Calculated properties

Crystal, Space group, System, Theory, Result, measured
InGaAl2N4, Pm, -, PBE0, calculated widest band gap in the vicinity of the Fermi level 3.623 eV; calculated gap between the highest occupied and lowest unoccupied levels 3.623 eV, -
BaHCl (barium hydride chloride), P4/nmm, "neutral point defect H_i, 24-site supercell", PBE, calculated widest band gap in the vicinity of the Fermi level 2.571 eV; calculated gap between the highest occupied and lowest unoccupied levels 0.313 eV, -
Hf3Ti3N4O6, Cm, -, r2SCANh, calculated widest band gap in the vicinity of the Fermi level 3.046 eV; calculated gap between the highest occupied and lowest unoccupied levels 3.046 eV, -
In2GaAlO6, P-6m2, "point defect N_O (next to 3 Al), 1-in-18 replacement", HSE06@PBE, calculated widest band gap in the vicinity of the Fermi level 2.676 eV; calculated gap between the highest occupied and lowest unoccupied levels 2.676 eV; net spin magnetic moment per cell 1 μ_B; highest spin magnetic moment among all atomic sites 0.292 μ_B, -
ScInO3, P6_3/mmc, "neutral point defect Vac_O (3-fold site), 30-site supercell", B3LYP, calculated widest band gap in the vicinity of the Fermi level 2.138 eV; calculated gap between the highest occupied and lowest unoccupied levels 1.440 eV, -
SnSi4Ge5, Cm, "neutral point defect Sn_Si (site 4 of 4), 30-site supercell", PBE, calculated widest band gap in the vicinity of the Fermi level 0.339 eV; calculated gap between the highest occupied and lowest unoccupied levels 0.339 eV, -
InAlN2, Cm, -, r2SCAN, calculated widest band gap in the vicinity of the Fermi level 1.490 eV; calculated gap between the highest occupied and lowest unoccupied levels 1.490 eV, "Al0.5In0.5N (alloy, wurtzite, P63mc): optical gap 2.56 eV (film, sputtered on sapphire, degenerate n-type 10^20-10^21 cm-3, Burstein-Moss shifted)"
Sn3ZnO4, I4mm, -, LDA, calculated widest band gap in the vicinity of the Fermi level 1.197 eV; calculated gap between the highest occupied and lowest unoccupied levels 1.197 eV, -
rhombohedral diindium trioxide, -, -, HSE03, calculated widest band gap in the vicinity of the Fermi level 2.508 eV; calculated gap between the highest occupied and lowest unoccupied levels 2.508 eV, optical gap 3.7 eV (corundum (α))
B2PAs, P-4m2, -, SCAN, calculated widest band gap in the vicinity of the Fermi level 1.333 eV; calculated gap between the highest occupied and lowest unoccupied levels 1.333 eV, -
ZrSnS3Se, P3m1, -, r2SCAN+rVV10, calculated widest band gap in the vicinity of the Fermi level 0.807 eV; calculated gap between the highest occupied and lowest unoccupied levels 0.807 eV, -
RbLi2H3, P-3m1, -, r2SCAN, calculated widest band gap in the vicinity of the Fermi level 2.905 eV; calculated gap between the highest occupied and lowest unoccupied levels 2.905 eV, -